Rb4CuPu3O12 [P1, No. 1] by r²SCAN+U -> calculated band gap 0.93 eV
ScTc2O8Cl [P-3m1, No. 164] by DFT-HSE06 -> calculated band gap 2.85 eV